DFT results

TiCu3 [Pmmn, No. 59], after r2SCAN structural relaxation, unit cell with a < c < b by HSE06 → specific Sharvin conductance, (111) plane 0.618 ×10¹⁵ S/m²
NiPdAs [P-62m, No. 189], r2SCAN-optimized geometry by r2SCAN + SOC → specific Sharvin conductance, (0001) plane 0.609 ×10¹⁵ S/m², specific Sharvin conductance, (10-10) plane 0.558 ×10¹⁵ S/m², specific Sharvin conductance, (11-20) plane 0.577 ×10¹⁵ S/m², specific Sharvin conductance, (10-11) plane 0.585 ×10¹⁵ S/m²
C54 TiSi2 [Fddd], with a the shortest axis and c the longest by TASK (remark: not checked against measurements) → specific Sharvin conductance, (001) plane 0.532 ×10¹⁵ S/m², specific Sharvin conductance, (100) plane 0.667 ×10¹⁵ S/m², specific Sharvin conductance, (010) plane 0.594 ×10¹⁵ S/m², specific Sharvin conductance, (110) plane 0.653 ×10¹⁵ S/m², specific Sharvin conductance, (101) plane 0.640 ×10¹⁵ S/m², specific Sharvin conductance, (011) plane 0.610 ×10¹⁵ S/m²
hexagonal Laves phase YOs2, r2SCAN-optimized geometry by HSE06 → specific Sharvin conductance, (0001) plane 0.674 ×10¹⁵ S/m², specific Sharvin conductance, (10-10) plane 0.531 ×10¹⁵ S/m², specific Sharvin conductance, (11-20) plane 0.541 ×10¹⁵ S/m², specific Sharvin conductance, (10-11) plane 0.611 ×10¹⁵ S/m²
aluminium by PBEsol (remark: not checked against measurements) → specific Sharvin conductance, (001) plane 1.54 ×10¹⁵ S/m², specific Sharvin conductance, (110) plane 1.45 ×10¹⁵ S/m², specific Sharvin conductance, (111) plane 1.47 ×10¹⁵ S/m², ballistic conductance per area, mean over all planes 1.49 ×10¹⁵ S/m²
caesium [Im-3m, No. 229], r2SCAN-optimized geometry by r2SCAN + SOC → specific Sharvin conductance, (001) plane 0.242 ×10¹⁵ S/m², specific Sharvin conductance, (110) plane 0.236 ×10¹⁵ S/m², specific Sharvin conductance, (111) plane 0.242 ×10¹⁵ S/m²
Lu7Te [Cmcm], r2SCAN structure, axes a < b < c by HSE06 (remark: a lower, magnetic state may exist) → specific Sharvin conductance, (001) plane 0.147 ×10¹⁵ S/m², specific Sharvin conductance, (100) plane 0.474 ×10¹⁵ S/m², specific Sharvin conductance, (010) plane 0.144 ×10¹⁵ S/m², specific Sharvin conductance, (110) plane 0.455 ×10¹⁵ S/m², specific Sharvin conductance, (101) plane 0.466 ×10¹⁵ S/m², specific Sharvin conductance, (011) plane 0.149 ×10¹⁵ S/m²
BaCuAs [P63/mmc], r2SCAN structure by r2SCAN + SOC (remark: without dispersion, so weakly bound layers or chains may lie too far apart; its Fermi surface is small, so slight doping could change this greatly; it has a gap, or nearly one, in some functional, so may be no metal) → specific Sharvin conductance, (0001) plane 0.0203 ×10¹⁵ S/m², specific Sharvin conductance, (10-10) plane 0.0326 ×10¹⁵ S/m², specific Sharvin conductance, (11-20) plane 0.0326 ×10¹⁵ S/m², specific Sharvin conductance, (10-11) plane 0.0313 ×10¹⁵ S/m²
Hf6CoBi2 [P-62m, No. 189], r2SCAN-optimized geometry by r2SCAN + SOC → specific Sharvin conductance, (0001) plane 0.723 ×10¹⁵ S/m², specific Sharvin conductance, (10-10) plane 0.171 ×10¹⁵ S/m², specific Sharvin conductance, (11-20) plane 0.170 ×10¹⁵ S/m², specific Sharvin conductance, (10-11) plane 0.642 ×10¹⁵ S/m²
CuS2 [Pnnm] by RPBE (remark: not checked against measurements) → specific Sharvin conductance, (001) plane 0.557 ×10¹⁵ S/m², specific Sharvin conductance, (100) plane 0.680 ×10¹⁵ S/m², specific Sharvin conductance, (010) plane 0.472 ×10¹⁵ S/m², specific Sharvin conductance, (110) plane 0.637 ×10¹⁵ S/m², specific Sharvin conductance, (101) plane 0.590 ×10¹⁵ S/m², specific Sharvin conductance, (011) plane 0.557 ×10¹⁵ S/m²
SrBi3 [Pm-3m, No. 221], r2SCAN-optimized geometry by r2SCAN (remark: without dispersion, so weakly bound layers or chains may lie too far apart) → specific Sharvin conductance, (001) plane 0.573 ×10¹⁵ S/m², specific Sharvin conductance, (110) plane 0.566 ×10¹⁵ S/m², specific Sharvin conductance, (111) plane 0.581 ×10¹⁵ S/m²
BaPd4B [Pnma, No. 62], r²SCAN geometry, b < a < c setting by PBEsol → specific Sharvin conductance, (111) plane 0.274 ×10¹⁵ S/m²